{"compound": "ZrTaC2", "space_group": "R-3m", "method": "r2SCAN+rVV10", "volumetric mass density [g/cm³]": 10.31, "formation energy with respect to competing phases [meV atom⁻¹]": -18, "cohesive energy [eV atom⁻¹]": 8.36, "electronic DOS g(EF) [per eV per atom]": 0.27}
{"compound": "ordered Ba0.5Ca0.5TiO3", "space_group": "Amm2, no. 38", "method": "r2SCAN+rVV10", "volumetric mass density [g/cm³]": 4.93, "formation energy with respect to competing phases [meV atom⁻¹]": 37, "cohesive energy [eV atom⁻¹]": 6.60}
{"compound": "Cu2CdSiSeS3", "space_group": "Cm, no. 8", "method": "r2SCAN+rVV10", "volumetric mass density [g/cm³]": 4.69, "formation energy with respect to competing phases [meV atom⁻¹]": 12, "cohesive energy [eV atom⁻¹]": 3.87}
{"compound": "Cu2CdSiS4", "space_group": "Pmn21", "method": "r²SCAN", "volumetric mass density [g/cm³]": 4.30, "formation energy with respect to competing phases [meV atom⁻¹]": -17, "cohesive energy [eV atom⁻¹]": 3.80, "measured": "density = 4.27 g/cm³ (orthorhombic, X-ray density)"}
{"compound": "HoY3Fe4Ge8O28", "space_group": "P1, no. 1", "method": "GGA-PBEsol", "volumetric mass density [g/cm³]": 5.16, "formation energy with respect to competing phases [meV atom⁻¹]": 77}
{"compound": "alpha-Cd3P2", "space_group": "P42/nmc", "method": "r²SCAN", "volumetric mass density [g/cm³]": 5.56, "formation energy with respect to competing phases [meV atom⁻¹]": -28, "cohesive energy [eV atom⁻¹]": 2.15, "measured": "density = 5.6 g/cm³ (tetragonal Zn3P2 type, X-ray)"}
{"compound": "AgCdAlTe3", "space_group": "Cc", "method": "r2SCAN+rVV10", "volumetric mass density [g/cm³]": 5.51, "formation energy with respect to competing phases [meV atom⁻¹]": 13, "cohesive energy [eV atom⁻¹]": 3.05}
{"compound": "LiScCuAl", "space_group": "F-43m", "method": "r²SCAN", "volumetric mass density [g/cm³]": 3.93, "formation energy with respect to competing phases [meV atom⁻¹]": -18, "cohesive energy [eV atom⁻¹]": 3.66, "electronic DOS g(EF) [per eV per atom]": 0.08}
{"compound": "Gd2SnO5", "space_group": "Pnma, no. 62", "method": "r²SCAN", "volumetric mass density [g/cm³]": 7.25, "cohesive energy [eV atom⁻¹]": 6.20}
{"compound": "Ag6CdCl8", "space_group": "Fm-3m, no. 225", "method": "r2SCAN+rVV10", "volumetric mass density [g/cm³]": 5.24, "formation energy with respect to competing phases [meV atom⁻¹]": 4, "cohesive energy [eV atom⁻¹]": 2.88}
{"compound": "Ta2W3", "space_group": "I4/mmm, no. 139", "method": "r²SCAN", "volumetric mass density [g/cm³]": 18.25, "formation energy with respect to competing phases [meV atom⁻¹]": 38, "cohesive energy [eV atom⁻¹]": 8.04, "electronic DOS g(EF) [per eV per atom]": 0.48}
{"compound": "Tl2ThTe3", "space_group": "C2/m, no. 12", "method": "r2SCAN+rVV10", "volumetric mass density [g/cm³]": 7.68, "formation energy with respect to competing phases [meV atom⁻¹]": -30, "cohesive energy [eV atom⁻¹]": 4.02}
{"compound": "TaNbC", "space_group": "P3m1, no. 156", "method": "revTPSS", "volumetric mass density [g/cm³]": 11.47, "electronic DOS g(EF) [per eV per atom]": 0.23}
{"compound": "Ho3Er3MnBi2", "space_group": "P-62m", "method": "r²SCAN", "volumetric mass density [g/cm³]": 9.69, "electronic DOS g(EF) [per eV per atom]": 0.37}
{"compound": "K2CaPbO4", "space_group": "P2/m, no. 10", "method": "r2SCAN+rVV10", "volumetric mass density [g/cm³]": 5.21, "formation energy with respect to competing phases [meV atom⁻¹]": -8, "cohesive energy [eV atom⁻¹]": 4.24}
{"compound": "Pb2Cu4CdZnS8", "space_group": "P-42m", "method": "r²SCAN", "volumetric mass density [g/cm³]": 5.36, "formation energy with respect to competing phases [meV atom⁻¹]": 90, "cohesive energy [eV atom⁻¹]": 3.41, "electronic DOS g(EF) [per eV per atom]": 0.23}